Simulation summary

compound & case & method & mean anion shift relative to the cation sublattice [Å] & path-averaged effective charge of an anion [e] \\
\hline
polar orthorhombic (Pca21) Hf0.5Zr0.5O2 with Al on 3.12% of the cation sites and F on 1.56% of the anion sites & stress-free, one quasi-random Zr16Hf15AlO63F cell, uniform polarization reversal with the polar and spacer layers swapping roles & r2SCAN+rVV10 & 0.533 & -1.94 \\